Simulation summary

Ta3NbV2C6 (space group P4mm) by r²SCAN => calculated electronic band gap 0.00 eV